| Formula | Symmetry | Case | Method | Remark | Result | experiment |
|---|---|---|---|---|---|---|
| AgAlSe4Ti | I-4 | - | PBEsol | - | enthalpy of formation -0.67 eV atom⁻¹ | - |
| C22H2F10O2Se3 | P-1 | - | PBEsol+D3(BJ) | doubtful | conduction-band effective mass 8.22 m₀ | - |
| 4H-metallic silver | - | -2% uniaxial strain along [11-20] | LDA | - | theoretical band gap Eg 0.00 eV | unstrained Ag (Fm-3m): band gap 0 eV (a metal, no gap) |
| Cu3In2Sb3Sn | Cm | -1.5% uniaxial strain along [010] | vdW-DF-cx | - | theoretical band gap Eg 0.00 eV | - |
| In4Ni3PdSr4 | Pm | +2% biaxial strain in the (010) plane | SevenNet-l3i5 (machine-learned potential) | - | energy relative to the unstrained structure 2.382 meV per atom; average in-plane stress (tensile positive) 0.764 GPa | - |
| CoGaGe | P4/nmm | - | rSCAN | doubtful: it includes the strain energy of another functional's geometry | enthalpy of formation -0.16 eV atom⁻¹ | - |
| Co4Fe3Si | I4/mmm | - | PBEsol | - | DOS near EF (about ±0.4 eV) 0.885 states/eV per atom; spin polarization around the Fermi energy -52.77 %; maximum local spin moment 2.687 μB; energy per atom referenced to the P4/mmm atomic arrangement 14.47 meV per atom | - |
| AgPt | R-3m | +0.5% biaxial strain in the (0001) plane | EAM (force field) | - | energy relative to the unstrained structure 0.723 meV per atom; average in-plane stress (tensile positive) 1.452 GPa | - |
| MgC2 | P42/mnm | -1.5% biaxial strain in the (100) plane | PBEsol | - | hole effective mass (harmonic mean over directions) 1.404 m₀; energy relative to the unstrained structure 1.391 meV per atom; average in-plane stress (tensile positive) -1.049 GPa | - |
| CdPb3S3Se3Zn2 | Cm | - | MACE-MPA-0 (machine-learned potential) | - | enthalpy of formation -0.52 eV atom⁻¹ | - |
| N2PbSiSn4 | P2/m | - | WC | - | theoretical band gap Eg 0.00 eV | - |
| CrS2Sb3Se6 | C2/m | - | r2SCAN+rVV10 | - | lattice parameter a 12.91 Å; b-axis lattice constant 7.502 Å; c 7.467 Å; ρ_calc 5.360 g cm⁻³; average nearest-neighbor distance 2.569 Å; ∠(a, c) of the conventional cell 125.1 degrees | - |
| Li3SbO4 (lithium orthoantimonate) | I4/mmm | - | PET-OMat-S (machine-learned potential) | - | bulk modulus B 95 GPa | - |
| O5SbTa | Pmc21 | - | r2SCAN | - | hole effective mass (harmonic mean over directions) 2.140 m₀ | - |
| C6H18AlCl3N2 | Pnma | -1% uniaxial strain along [100] | SCAN+rVV10 | - | theoretical minimum direct band gap 6.511 eV | - |
| Al4CoLa | Cmcm | - | LDA | - | DOS near EF (about ±0.4 eV) 0.463 states/eV per atom | - |